Computed values

Within OFR2, Cu7Al (I4/mmm) is found to have a mean density of states in a window of roughly ±0.2 eV centred on EF of 0.292 states/eV per atom. CoOY3 (P4/mbm) was studied in HSE06, where its mean density of states in a window of roughly ±0.2 eV centred on EF equals 0.470 states/eV per atom. Ga2Mo3Ru3 (R3m) was studied in PBEsol (remark: doubtful: the average over energy may be far from the value at the Fermi level itself, and can even change the other way), where its mean density of states in a window of roughly ±0.2 eV centred on EF equals 0.506 states/eV per atom. CuGa2Hf2Ni3 (P3m1) was studied in PBEsol, where its mean density of states in a window of roughly ±0.2 eV centred on EF equals 0.459 states/eV per atom. L21 AlCu2Ti (+2.4% (111) biaxial strain, out-of-plane dimension fixed) was studied in LDA, where its mean density of states in a window of roughly ±0.2 eV centred on EF equals 0.461 states/eV per atom and its average electron speed at the Fermi level equals 4.623 10⁵ m/s. Within WC, SnZr2 (P4/nmm) (constrained to the Zr2Ge lattice) is found to have a mean density of states in a window of roughly ±0.2 eV centred on EF of 0.619 states/eV per atom. Within r2SCAN+D3(BJ), C2CuN2Se2 (C2/m) is found to have a mean density of states in a window of roughly ±0.2 eV centred on EF of 0.216 states/eV per atom, a spin polarisation in the vicinity of the Fermi level of -17.19 % and a highest spin magnetic moment among all atomic sites of 0.252 Bohr magnetons. CMo2N4Ta3 (P3m1) was studied in r2SCAN, where its mean density of states in a window of roughly ±0.2 eV centred on EF equals 0.216 states/eV per atom, its Hill-averaged shear modulus GH equals 235.7 GPa, its modulus of elasticity (Hill average) equals 579.6 GPa, its c11 equals 662.5 GPa, its c12 equals 195.3 GPa and its c13 equals 170.2 GPa. CrO (P4_2/mmc) was studied in PBEsol (remark: not the ground state), where its mean density of states in a window of roughly ±0.2 eV centred on EF equals 0.580 states/eV per atom, its average electron speed at the Fermi level equals 2.820 10⁵ m/s, its spin polarisation in the vicinity of the Fermi level equals 40.89 % and its highest spin magnetic moment among all atomic sites equals 2.405 Bohr magnetons. NpSe2 (P4/nmm) was studied in LDA, where its mean density of states in a window of roughly ±0.2 eV centred on EF equals 2.361 states/eV per atom, its spin polarisation in the vicinity of the Fermi level equals 91.08 % and its highest spin magnetic moment among all atomic sites equals 3.510 Bohr magnetons. As4Cd2SiSn (I-42m) was studied in r2SCAN+rVV10, where its mean density of states in a window of roughly ±0.2 eV centred on EF equals 0.059 states/eV per atom. Within SCAN, GaInPt4Y2 (P-3m1) is found to have a mean density of states in a window of roughly ±0.2 eV centred on EF of 0.508 states/eV per atom. Co3FeNi4 (Immm) ((100)-plane biaxial strain: +1.6%) was studied in PBEsol, where its mean density of states in a window of roughly ±0.2 eV centred on EF equals 1.096 states/eV per atom, its spin polarisation in the vicinity of the Fermi level equals -68.42 %, its highest spin magnetic moment among all atomic sites equals 2.582 Bohr magnetons, its E_strained − E_unstrained equals 4.043 meV atom⁻¹ and its half-trace of the in-plane stress tensor (compression negative) equals 3.818 GPa. NiRh2Ru7 (P3m1) ((0001)-plane biaxial strain: -4.5%) was studied in MS-B86bl, where its mean density of states in a window of roughly ±0.2 eV centred on EF equals 0.930 states/eV per atom. Within r2SCAN, B4CoFe2La2Pt (C222) (-0.75% axial strain in the [001] direction) is found to have a mean density of states in a window of roughly ±0.2 eV centred on EF of 0.465 states/eV per atom, an E_strained − E_unstrained of 0.763 meV atom⁻¹ and a σ (uniaxial, tension positive) of -2.255 GPa. Within r2SCAN+D3(BJ), Mg5Zr4 (I4/mmm) (+2% (110) biaxial strain, out-of-plane dimension fixed) is found to have a mean density of states in a window of roughly ±0.2 eV centred on EF of 0.610 states/eV per atom, an E_strained − E_unstrained of 7.647 meV atom⁻¹ and a half-trace of the in-plane stress tensor (compression negative) of 2.647 GPa. AgTi2Zr2 (Cmmm) was studied in PBEsol, where its mean density of states in a window of roughly ±0.2 eV centred on EF equals 1.084 states/eV per atom, its Hill-averaged shear modulus GH equals 41.27 GPa, its modulus of elasticity (Hill average) equals 110.0 GPa, its νH equals 0.333, its longitudinal wave velocity of the polycrystalline aggregate equals 4.916 km/s and its transverse acoustic velocity vT in polycrystalline form equals 2.462 km/s. Al5As2Bi2N (R3m) was studied in N12, where its mean density of states in a window of roughly ±0.2 eV centred on EF equals 0.242 states/eV per atom. FeRh8 (I4/mmm) (at p = 4 GPa) was studied in BEEF-vdW, where its mean density of states in a window of roughly ±0.2 eV centred on EF equals 1.329 states/eV per atom, its spin polarisation in the vicinity of the Fermi level equals 19.19 % and its highest spin magnetic moment among all atomic sites equals 2.680 Bohr magnetons. CuZr4 (C2/m) (constrained to the Zr4Ag lattice) was studied in PBEsol, where its mean density of states in a window of roughly ±0.2 eV centred on EF equals 1.151 states/eV per atom. Within HSE06, Ti2Te3 (R-3) (-3% biaxial strain in the (10-10) plane) is found to have a mean density of states in a window of roughly ±0.2 eV centred on EF of 0.434 states/eV per atom, an E_strained − E_unstrained of 17.59 meV atom⁻¹ and a half-trace of the in-plane stress tensor (compression negative) of -4.026 GPa. Sc6AlSn (P4/mmm) (+1.5% shear strain between [001] and [100]) was studied in PBEsol, where its mean density of states in a window of roughly ±0.2 eV centred on EF equals 1.640 states/eV per atom, its E_strained − E_unstrained equals 0.784 meV atom⁻¹ and its shear stress τ equals 0.772 GPa. Within optB88-vdW, Ge3Ni2Pd4 (Amm2) is found to have a mean density of states in a window of roughly ±0.2 eV centred on EF of 0.328 states/eV per atom. Al3NiY3Zn2 (P-62m) (-1% axial strain in the [0001] direction) was studied in vdW-DF2, where its mean density of states in a window of roughly ±0.2 eV centred on EF equals 0.692 states/eV per atom, its E_strained − E_unstrained equals 0.280 meV atom⁻¹ and its σ (uniaxial, tension positive) equals -0.433 GPa. HfMoPdTi (P4mm) ((001)-plane biaxial strain: +3.6%) was studied in r2SCAN, where its mean density of states in a window of roughly ±0.2 eV centred on EF equals 0.724 states/eV per atom, its average electron speed at the Fermi level equals 3.779 10⁵ m/s, its E_strained − E_unstrained equals 40.44 meV atom⁻¹ and its half-trace of the in-plane stress tensor (compression negative) equals 10.22 GPa. Within v2-sregTM, BaCaNb2O6 (P4/mmm) is found to have a mean density of states in a window of roughly ±0.2 eV centred on EF of 0.259 states/eV per atom. Within r2SCAN, Co4FePd (P3m1) is found to have a mean density of states in a window of roughly ±0.2 eV centred on EF of 0.572 states/eV per atom, a spin polarisation in the vicinity of the Fermi level of -52.39 % and a highest spin magnetic moment among all atomic sites of 2.945 Bohr magnetons. S6Sn2W (C2/m) (constrained to the WV2S6 lattice) was studied in HLE17, where its mean density of states in a window of roughly ±0.2 eV centred on EF equals 0.502 states/eV per atom. GeHg2PSb3Sn (P1) was studied in r2SCAN, where its mean density of states in a window of roughly ±0.2 eV centred on EF equals 0.027 states/eV per atom. Within r2SCAN, MoRu4V5 (P4/mmm) is found to have a mean density of states in a window of roughly ±0.2 eV centred on EF of 1.149 states/eV per atom, a Hill-averaged shear modulus GH of 104.3 GPa, a modulus of elasticity (Hill average) of 276.5 GPa, a c11 of 410.3 GPa, a c12 of 186.1 GPa and a c13 of 192.2 GPa. Within OFR2, MnV6W (Cmmm) is found to have a mean density of states in a window of roughly ±0.2 eV centred on EF of 1.162 states/eV per atom. TiRu2Si (Fm-3m) (-0.5% uniaxial strain along [110]) was studied in optB88-vdW, where its mean density of states in a window of roughly ±0.2 eV centred on EF equals 0.025 states/eV per atom, its E_strained − E_unstrained equals 0.305 meV atom⁻¹ and its σ (uniaxial, tension positive) equals -1.485 GPa.